Computed values

bare Pt(111) surface, surface Pt atom (bonded to 9 Pt, and to C of the adsorbate; 0.2 Å above the adsorbate-free surface's top heavy atom) beside the adsorbed product of the step ZnEt2 → ZnEt* + Et*, coverage 0.94 per nm² by r2SCAN ΔSCF on r2SCAN+rVV10 geometries (remark: its lab check passed, but had no case like this; the program warned about the relaxation's electronic state; the product may have lower forms) → binding energy of the Pt 4f7/2 photoemission line (zero at the Fermi level, calibrated using one measured line) 71.50 eV, Pt 4f7/2 chemical shift referenced to the substrate's own Pt 4f7/2 line 0.44 eV, Pt 4f7/2 core-level shift excluding final-state screening, relative to the same line of the substrate -0.03 eV, final-state contribution to the Pt 4f7/2 core-level shift relative to the substrate peak 0.47 eV
clean (010) face of orthorhombic NiSi (Pnma, shortest axis b), Pt atom (in C2H6Pt; bonded to 2 C, and to 2 Si and 2 Ni of the surface) of reacted Pt(MeCp)Me3 (split into C2H6Pt (on Ni and Si), C6H7 (on Ni and Si) and CH3 (on Si)), coverage 0.89 per nm² by RPBE ΔSCF on r2SCAN+rVV10 geometries (remark: its lab check passed, but had no case like this; the thin slab distorts; the surface is metastable, as it has a lower form; its calibration, in a metal, may not carry over; other products may be lower; less sure for a transition metal in a compound) → binding energy of the Pt 4f7/2 photoemission line (zero at the Fermi level, calibrated using one measured line) 72.05 eV